* Mg2Sr3BaAs4 (No. 8): HSE06 average volume per atom 30 Å^3/atom